Computed values

At the DD-PBE0 level, N_O in amorphous In-Ga-Zn-O (In:Ga:Zn = 3:2:1) (O site with bonds of 1.91 Å to Ga, 2.17 and 2.21 Å to In and 2.24 Å to Zn before substitution) (remark: a learned potential made the glass; not checked against measurements, and a related check on crystals missed; a single hole may be bound too weakly; one site in one model) shows an effective correlation energy U_eff of 0.16 eV.

At the HISS level, interstitial O in amorphous In-Ga-Zn-O with an In:Ga:Zn atomic ratio of 2:3:1 (site with a peroxo group for q = 0, binding Ga (1.97 Å) and two In (2.33, 2.58 Å) through one O, and two In (2.29, 2.43 Å) through the other) (remark: a learned potential made the glass; not checked against measurements, and a related check on crystals missed; a single hole may be bound too weakly; one site in one model) shows an effective correlation energy U_eff of -0.19 eV.

At the DD-PBE0 level, N_O in amorphous In-Ga-Zn-O (In:Ga:Zn = 1:4:1) (at the oxygen site bound to gallium at 1.87 and 2.10 Å and to indium at 2.18 Å before defect formation) (remark: a learned potential made the glass; not checked against measurements, and a related check on crystals missed; a single hole may be bound too weakly; one site in one model) shows an effective correlation energy U_eff of 1.28 eV.

According to DFT (r2SCAN), an H atom in an interstitial position near the boundary between nitrided SiO2 and 4H-SiC polar faces (d = 3.5 Å into a-SiO2 from interface #1, 4H-SiC(0001) (Si face)/SiO2 (nitrided), CN = 1 (to O) for q = +1, CN = 1 (to Si) for q = -1) (remark: one site in one model; its depth differs with its charge; the same calculation in HSE06 missed its lab check) has a disproportionation energy U_eff for 2 D^q → D^(q+1) + D^(q−1), q = 0 of -1.31 eV.

According to HISS, V_N near the interfaces of SiO2 on polar-terminated GaN (interface 1: Ga-polar GaN(0001) against SiO2, site 3.9 Å into GaN with 4 Ga neighbours) (remark: one site in one model; the same calculation in HSE06 missed its lab check) has a disproportionation energy U_eff for 2 D^q → D^(q+1) + D^(q−1), q = +1 of 2.54 eV and a disproportionation energy U_eff for 2 D^q → D^(q+1) + D^(q−1), q = 0 of -0.01 eV.

At the DD-PBE0 level, N on O's site in amorphous In-Ga oxide (In:Ga = 1:2) (at an O site originally bonded to Ga at 1.94 Å, Ga at 1.97 Å, In at 2.19 Å) (remark: a learned potential made the glass; not checked against measurements, and a related check on crystals missed; a single hole may be bound too weakly; one site in one model) shows an effective correlation energy U_eff of 0.49 eV.

At the hybrid DFT (HSE06) level, near-interface oxygen vacancy in a-SiO2/a-InGaZnO4, structural model 2 (site with 1 In and 1 Si neighbors in amorphous SiO2, 1.8 Å away from interface 2) (remark: one site in one model; not converged with the cell's size; this method missed its lab check) shows a disproportionation energy U_eff for 2 D^q → D^(q+1) + D^(q−1), q = +1 of -1.19 eV.

At the TASK level, interstitial hydrogen near the interfaces of SiO2 with the two polar faces of Al0.25Ga0.75N (4.8 Å into the Al0.25Ga0.75N from interface 2, the N face, (000-1), of Al0.25Ga0.75N against SiO2, bonded to 1 N at charge +1, bonded to 2 Al + 1 Ga at charge -1) (remark: one site in one model; the same calculation in HSE06 missed its lab check) shows a disproportionation energy U_eff for 2 D^q → D^(q+1) + D^(q−1), q = 0 of -2.44 eV.

According to hybrid DFT (HSE06), N on O's site in amorphous InGaZnO4 of low density (4.75 g/cm³) (at an O site originally bonded to Ga at 1.83 Å, Ga at 1.85 Å, Zn at 1.90 Å) (remark: a learned potential made the glass; not checked against measurements, and a related check on crystals missed; a single hole may be bound too weakly; one site in one model; includes a lasting rearrangement of the glass) has an effective correlation energy U_eff of 1.11 eV.

According to TASK, Ga vacancy near the interface of coherently strained Al0.5Ga0.5N on GaN(0001) (GaN (000-1) N-face against Al0.5Ga0.5N, interface 2, 6.0 Å into Al0.5Ga0.5N, site bonded to 4 N) (remark: one site in one model; the defect moves or rebonds away from this site; a broken-symmetry spin state; the same calculation in HSE06 missed its lab check) has a disproportionation energy U_eff for 2 D^q → D^(q+1) + D^(q−1), q = +2 of -1.04 eV and a disproportionation energy U_eff for 2 D^q → D^(q+1) + D^(q−1), q = +1 of 0.59 eV.

According to DFT (r2SCAN), V_O defect in the interface region of Al2O3 on GaN(0001) (amorphous Al2O3 side of interface 1, 1.1 Å in, GaN Ga face (0001), bonded to 2 Al + 1 Ga) (remark: one site in one model; includes a wider rearrangement of the stack; not converged with the cell's size; a lower structure may be missing; the same calculation in HSE06 missed its lab check) has a disproportionation energy U_eff for 2 D^q → D^(q+1) + D^(q−1), q = +1 of -0.10 eV.

At the TASK level, interstitial H near the interface of amorphous HfO2 on amorphous Al2O3 (0.8 Å into the amorphous Al2O3 from interface 2, bonded to 1 O at charge +1, bonded to 2 Hf at charge -1) (remark: one site in one model; the H stays a proton, with its electrons on the stack's own atoms; not converged with the cell's size; a charge may be bound only by the small cell; its depth differs with its charge; the same calculation in HSE06 missed its lab check) shows a disproportionation energy U_eff for 2 D^q → D^(q+1) + D^(q−1), q = 0 of -3.52 eV.

According to DFT (r2SCAN), interstitial O in amorphous In-Ga-Zn-O with an In:Ga:Zn atomic ratio of 3:1:2 (at a site where it rests at charge 0 as a peroxide ion, with O bonded to Ga at 1.95 Å, Zn at 2.38 Å, and O bonded to Zn at 1.98 Å, In at 2.40 Å, In at 2.50 Å) (remark: a learned potential made the glass; not checked against measurements, and a related check on crystals missed; a single hole may be bound too weakly; one site in one model; includes a lasting rearrangement of the glass) has an effective correlation energy U_eff of -0.50 eV.

According to TASK, an N vacancy close to the interface between SiO2 and the underlying Si3N4 (interface 2, depth 6.2 Å into a-Si3N4, 3 silicon neighbors) (remark: one site in one model; a nearby site is lower; a lower state of another sort isn't counted; the same calculation in HSE06 missed its lab check) has a disproportionation energy U_eff for 2 D^q → D^(q+1) + D^(q−1), q = +1 of 0.91 eV and a disproportionation energy U_eff for 2 D^q → D^(q+1) + D^(q−1), q = 0 of 1.47 eV.

At the DD-PBE0 level, N on O's site in amorphous In-Ga-Zn oxide (In:Ga:Zn = 3:1:1) (at an O site originally bonded to Zn at 2.00 Å, Zn at 2.06 Å, In at 2.12 Å, In at 2.21 Å) (remark: a learned potential made the glass; not checked against measurements, and a related check on crystals missed; a single hole may be bound too weakly; one site in one model) shows an effective correlation energy U_eff of -0.25 eV.

According to DD-PBE0, the O2 interstitial in amorphous Ga2O3 (mean over sites next to voids) (remark: a learned potential made the glass; not checked against measurements, and a related check on crystals missed) has an effective correlation energy U_eff of -0.26 eV.